First-principles data

HSE06 predicts that BHg2LiSe4 [I-4] (+3% (001) biaxial strain, out-of-plane dimension fixed) (remark: without LO-TO splitting) has an ω_max(Γ) of 545 cm⁻¹.

PBEsol gives InMnSn [I4mm] (remark: without LO-TO splitting) an ω_max(Γ) of 170 cm⁻¹.

r2SCAN predicts that Pb3Se2Sn3Te4 [C2/m] has a d_min(Se–first shell) of 2.952 Å and a longest Se–neighbour distance in the first coordination sphere of 3.248 Å.

PBEsol gives Ti6HfNb2In3 [Cmmm] (+2.4% biaxial strain in the (001) plane, other dimensions held) a wavenumber of the lowest-lying optical phonon at the Brillouin zone centre (negative if imaginary) of 39.91 cm⁻¹.

MACE-MPA-0 (machine-learned potential) predicts that Cu4Ge2Ti3 [P-62m] has an isotropic shear modulus μ (Hill approximation) of 61.37 GPa, a Hill Young's modulus E_H of 160.3 GPa, a second-order elastic constant C11 of 210.3 GPa, a second-order elastic constant C12 of 88.06 GPa, a second-order elastic constant C13 of 113.5 GPa and a second-order elastic constant C33 of 189.2 GPa.

PBEsol predicts that Hg2S3SeSi [P1] (remark: doubtful) has an orientationally averaged electronic relative permittivity ε_r,∞ of 8.315 and a direction-averaged n(0) of 2.884.

LDA gives Cu3S2Se [R3m] a volume per atom of 17.2 Å^3/atom.

PBEsol predicts that CdHg3MgS5 [R3m] (-4.5% (10-10) biaxial strain, out-of-plane dimension fixed) (remark: without LO-TO splitting) has an ω_max(Γ) of 399 cm⁻¹.